Computed values

formula & case & theory & remark & result \\
\hline
amorphous Ga-Zn mixed oxide with a molar Ga-to-Zn ratio of 2:1 & O atom (bonded to 3 Ga; 3.13 Å from the defect) at interstitial H (charge +1; as a hydroxyl; nearest metals Ga at 2.3 Å, Zn at 2.6 Å, Zn at 2.6 Å, Ga at 3.0 Å and Zn at 3.3 Å) & HSE06 on r²SCAN geometries & such values missed their lab check; a learned potential made the glass & electric quadrupole coupling constant C_Q of the O-17 nucleus 6.19 MHz \\
amorphous InGaZnO_x (In/Ga/Zn molar ratio 1/2/1) & O atom (bonded to 2 In and 1 Ga; 3.32 Å from the defect) at an O vacancy with one H 2.3 Å away (charge -1; as H on metal; the missing O was bonded to 1 In, 2 Ga and 1 Zn; the metals nearest to the vacant site are Ga at 1.6 Å, In at 1.7 Å, Ga at 2.5 Å, Zn at 2.6 Å and In at 3.7 Å) & HSE06 on r²SCAN geometries & such values missed their lab check; a learned potential made the glass; metals trap two of the electrons, and in HSE06 such forms are almost never as stable as charge +1 & electric quadrupole coupling constant C_Q of the O-17 nucleus 4.43 MHz \\
amorphous In-Ga mixed oxide with a molar In-to-Ga ratio of 3:1 & O atom (bonded to 4 In; 3.90 Å from the defect) at interstitial H (charge -1; as a hydroxyl; nearest metals In at 2.5 Å, In at 2.5 Å, In at 2.6 Å, In at 2.8 Å and In at 3.2 Å) & DFT (r2SCAN) & such values missed their lab check; a learned potential made the glass; metals trap two of the electrons, and in HSE06 such forms are almost never as stable as charge +1; includes a lasting rearrangement of the glass & electric quadrupole coupling constant C_Q of the O-17 nucleus 2.06 MHz; η (EFG) 0.73 \\
amorphous InGaZnO$_{4}$ quenched at 3 K/ps & O atom (bonded to 1 In, 1 Ga and 1 Zn; to 2 In and 1 Ga without the defect; 1.65 Å from the defect) at an O vacancy (charge +2; the missing O was bonded to 2 In and 2 Zn; nearest metals Zn at 2.1 Å, In at 2.2 Å, In at 2.3 Å, Zn at 2.5 Å and Ga at 2.7 Å) & DFT (r2SCAN) & such values missed their lab check; a learned potential made the glass; includes a lasting rearrangement of the glass & electric quadrupole coupling constant C_Q of the O-17 nucleus 5.72 MHz; η (EFG) 0.54 \\